{"compound": "the gas-phase dissociation Si(SiCl3) → Si + SiCl3", "method": "r2SCAN-D4//ωB97X-D3(BJ)", "remark": "not checked against measurements", "BDE at 0 K [eV]": 2.71}
{"compound": "the gas-phase dissociation AlHF2 → AlHF + F", "method": "PBE0-D3(BJ)//ωB97X-D3(BJ)", "remark": "not checked against measurements", "BDE at 0 K [eV]": 6.50}
{"compound": "gas-phase dissociation MePO3H2 → CH2P(O)(OH)2 + H", "system": "parent molecule: methylphosphonic acid", "method": "B2GP-PLYP-D3(BJ)//ωB97X-D3(BJ)", "remark": "not checked against measurements", "BDE at 0 K [eV]": 4.33}
{"compound": "dissociation of WSCl₃ into WSCl₂ and Cl in the gas phase", "method": "CCSD(T)//ωB97X-D3(BJ)", "remark": "not checked against measurements; some of this molecule's thresholds have a large triples correction; a ground state's spin is unsure", "BDE at 0 K [eV]": 3.76}